DFT results

a regular Si-N bond near the interface of nitrided SiO2 on the polar faces of 4H-SiC, 0.3 Å into the amorphous SiO2 from interface 1, the Si face, (0001), of 4H-SiC against nitrided SiO2, total charge 0, reaction: Si-N + NH3 → Si-NH2 + H-N / HISS (remark: one path at one site in one model; more than one step, with one saddle converged; not checked against measurements) / forward barrier 3.36 eV / reverse barrier 0.91 eV
m-HfO₂, complex formed by a Ta dopant on a Hf site and a H interstitial defect, total spin moment of 1 μB in the +1 charge state and 0 μB in the 0 charge state, with a metastable structure in the +1 charge state / HISS (remark: one charge is never the lowest (negative U); a lower electronic state was found; one vibration describes it poorly; such values missed their lab check) / Huang Rhys factor (charge +1, from the geometry of charge 0) 29 / effective phonon energy (charge +1, along the +1/0 configuration coordinate) 89 meV / Huang Rhys factor (charge 0, from the geometry of charge +1) 46 / effective phonon energy (charge 0, along the +1/0 configuration coordinate) 73 meV
beta-Ga2O3 (C2/m), vanadium (V, which isn't a vacancy) on Ga's site, charge +1, spin 1/2, on the Ga site with 6 O at a mean 2.00 Å, about Cs symmetry, nucleus: O with 2 Ga at 1.87 to 2.01 Å and 1 V at 1.88 Å, 1.88 Å from the atom with the most spin, mean of 2 alike / PBEsol on HSE06 geometries / isotropic ¹⁷O hyperfine coupling a 5.48 MHz / axial ¹⁷O hyperfine coupling b (A∥ = a + 2b) -4.85 MHz / quadrupole coupling eQVzz/h of ¹⁷O 2.62 MHz / net spin on the atom (in its Voronoi cell) 0.007 electrons
H-terminated Ge(100)-(2×1) with one H per dimer atom, reaction Ge-H* + ZrCl4 → Ge-ZrCl3* + HCl (ligand exchange on a hydrogen-ended surface), 1.28 nm² surface cell / rev-vdW-DF2//r2SCAN+rVV10 (remark: not checked against measurements) / activation barrier (from the adsorbed state) 1.33 eV / transition-state energy (relative to the separated reactants) 0.85 eV / reverse barrier (from the adsorbed products) 0.20 eV / overall barrier (largest rise from any state to a later one, desorption included) 1.51 eV
amorphous In-Ga-Zn oxide (In:Ga:Zn = 4:2:3), O atom (of those within 4 Å) whose 1s level changes most at an O vacancy holding two H (charge 0) / r2SCAN ΔSCF (remark: not checked against measurements; a learned potential made the glass) / core-level O 1s binding-energy shift (relative to its element's mean in the defect-free film, mean over 6 sites) -0.45 eV / core-level O 1s binding-energy shift (relative to its element's mean in the defect-free film, lowest of 6 sites) -0.73 eV / core-level O 1s binding-energy shift (relative to its element's mean in the defect-free film, highest of 6 sites) 0.05 eV / scatter (1σ) of the core-level O 1s binding-energy shift (over 6 sites) 0.31 eV
reaction AlH3(N(CH3)3)* → AlH3* + N(CH3)3* on Al-terminated θ-CuAl2(001) precovered with 6.2 I per nm², surface cell area 1.46 nm² / harmonic transition-state theory on r2SCAN+rVV10//rev-vdW-DF2 (remark: the same calculation in rev-vdW-DF2 missed its lab check on clean surfaces' barriers; the surface itself rearranges; any barrier to entering the layer is left out; no saddle, and the path may rise further; may be too fast, as any rise to the separated fragments isn't counted) / log10 of the reaction probability per collision from the gas (300 °C, if the layer doesn't block it) -1.3
MoP (P-6m2), N trapped at a vacancy of Mo, N next to 3 P and 1 Mo / RPBE on rescaled r2SCAN geometries (remark: not checked against measurements) / binding energy of interstitial N to the vacancy (positive if they attract, without zero-point energy) 0.91 eV / binding energy of interstitial N to the vacancy (positive if they attract, with zero-point energy from r2SCAN) 0.94 eV
amorphous oxide with a metal composition of In:Ga:Zn = 2:1:3, O atom (bonded to 1 In and 2 Zn at 1.88 to 2.04 Å), no defects, quench #5 / HSE06 on r2SCAN geometries (remark: such values missed their lab check; a learned potential made the glass) / quadrupole coupling C_Q of ¹⁷O 5.04 MHz
amorphous gallium-zinc oxide (5:1 Ga:Zn), H atom (neighbours Ga at 1.58 Å (which has 3 O), Ga at 2.13 Å (4 O); nearest O at 2.35 and 2.74 Å) at an O vacancy holding one H (charge +1; as H on metal; the missing O was bonded to 3 Ga; nearest metals Ga at 1.9 Å, Ga at 2.0 Å, Ga at 2.1 Å, Ga at 3.0 Å and Ga at 3.5 Å) / LAK on r2SCAN geometries (remark: such values missed their lab check, which had only other elements; a learned potential made the glass) / quadrupole coupling C_Q of ²H 0.086 MHz / field-gradient asymmetry η 0.16
Al(111) (clean surface), ordered monolayer of the carboxylic acid C9H18O2 (R-COOH → RCOO* + ½ H2, R = octyl) / optB88-vdW on rev-vdW-DF2 geometries (remark: not checked against measurements; a thicker slab binds a little more weakly; a small difference, which magnifies errors) / reaction energy per added molecule (on going from 3.63 to 4.15 per nm², negative if favourable) -2.8 eV / reaction energy per added molecule (on going from 4.15 to 4.84 per nm², negative if favourable) -2.5 eV
tetragonal GeO₂, Er dopant on a Ge site / HSE06 (remark: not checked against measurements) / emission width at 300 K (electron capture at charge 0) 0.72 eV
bare (110)-oriented Mo, band of the C-C stretch of CH bonded to two C and Mo (mixed with the bend of CH bonded to two C and Mo; the highest in wavenumber of 3 such; one mode per cell) at the reacting site after the step C5H5* → C5H4* + H* (earlier: Cp is adsorbed alone), cell area 1.1 nm² / rev-vdW-DF2 (remark: not checked against measurements; the product may have lower forms) / infrared intensity (per cell, field normal to the surface) 0.0 km/mol
Zn/Ge co-substituted GaN in the layered hexagonal phase, kept flat, with cation-site fractions of 25% and 25%, respectively, fully relaxed, single Ga₂₄Zn₁₂Ge₁₂N₄₈ SQS / LDA (remark: not checked against measurements) / lattice constant a 3.280 Å / lattice constant c 4.691 Å
CoCp(CO)2 adsorbed on bare GaN(10-10), associative (non-dissociative) adsorption at 1.01 nm⁻² / rev-vdW-DF2//r2SCAN+rVV10 (remark: not checked against measurements) / adsorption energy (negative if bound) -2.50 eV
scission of the Si-N bond of Si(NH₂)₂(OH)-N(SiH₃)₂ (a Si3N4 model cluster) by H₂F₃⁻ in aqueous solution, 3 additional explicit water molecules, 1 M etchant, associative mechanism / B3LYP-D4/C-PCM (remark: this method missed its lab check; probably overstates the barrier, as another protonated group would leave first; ωB97M-V's Si-N barriers are far below those from measured etch rates) / Gibbs energy rise at 25 °C (between the two points that set ωB97M-V's barrier) 75.3 kJ/mol
the reaction Si2H6* → 2 SiH3* on Ru/Si-terminated CsCl-type RuSi(110) precovered with 2.1 tmm per nm², 0.97 nm² cell, tmm: trimethylenemethane / r2SCAN+rVV10//rev-vdW-DF2 (remark: the same calculation in rev-vdW-DF2 missed its lab check on clean surfaces' barriers; an adsorbate has partly split; it may split as it lands) / activation barrier from the adsorbed reactant 0.98 eV
amorphous In-Ga-Zn oxide (In:Ga:Zn = 1:2:1), O atom (bonded to 2 In and 1 Ga at 1.83 to 2.12 Å), defect-free, quenched sample 7 / HSE06 on r2SCAN geometries (remark: such values missed their lab check; a learned potential made the glass) / quadrupole coupling C_Q of ¹⁷O 5.33 MHz
bare Rh(111), ordered monolayer of the phosphonic acid C11H26NO3P (R-PO(OH)2 → RPO3H* + ½ H2, R = 11-aminoundecyl), 4.02 molecules per nm², 1 per cell / rev-vdW-DF2 (remark: not checked against measurements) / reaction energy per molecule (from the uncoated surface and the gas, negative if favourable) -2.45 eV / reaction energy per area (from the uncoated surface and the gas, negative if favourable) -9.8 eV/nm² / work function of the uncoated surface 5.46 eV
cubic CdS (#216), under uniaxial tension along [100], all other stress components relaxed / r2SCAN (remark: past the first instability in r2SCAN) / true tensile stress (at 55% tensile strain) 24.0 GPa / true tensile stress (at 57.5% tensile strain) 22.4 GPa
MgZnSe2 (P-4m2), Re on Mg's site, an ordered alloy, with chemical potentials relative to the elements of 0 eV for Re and 0 eV for Mg / r2SCAN+rVV10 with HSE06 band edges + a polaron self-interaction correction (remark: not checked against measurements) / formation energy with Fermi level at valence band top (charge 0) 6.32 eV
organosilicate glass (SiCOH) with one methyl group to three Si (modelled as Si30C10O55H30), reaction Si-CH3 + CH3OH → Si-OCH3 + CH4 of one molecule with one Si-CH3 bond, at one 1.83 Å bond picked as typical, with the attacked Si bonded to O at 1.61, O at 1.63, O at 1.65 and C at 1.83 Å, and the leaving C to 3 H and 1 Si at angles of 110°, 111° and 112° to the bond / r2SCAN+rVV10 (remark: not checked against measurements; the glass is a bond-switching model) / energy of the molecule beside the bond before it reacts (relative to the free gas and the empty glass) -0.49 eV
pristine monoclinic ZrO₂(1̄11), surface O atom (bonded to 2 Zr, and to Ti of the adsorbate; 0.1 Å above the adsorbate-free surface's top heavy atom) beside intact adsorbed Ti(NMe2)4, surface coverage 0.75 nm⁻² / r2SCAN on r2SCAN+rVV10 geometries / Bader charge of O (ground state) -1.28 e / Bader charge of O (with the core hole, counting its charge) -0.81 e
ZnTe, Sn dopant on a Te site, charge state -2 / HSE06 / on-site force constant of Sn (in any direction) 10.6 eV/Å²
lone Ru adatom at an A step (square microfacet) of Ru(0001), with Co at every third step-edge site / transition-state theory on r2SCAN+rVV10 with PBEsol's prefactor (remark: this method missed its lab check on barriers; the program warned about an electronic state; functionals disagree on its spin; the added element's arrangement is assumed) / rate per path of hopping along the step's foot (25 °C) 1.8e-07 s⁻¹ / rate per path of hopping along the step's foot (100 °C) 0.0015 s⁻¹ / rate per path of hopping along the step's foot (250 °C) 47 s⁻¹ / rate per path of hopping along the step's foot (400 °C) 15000 s⁻¹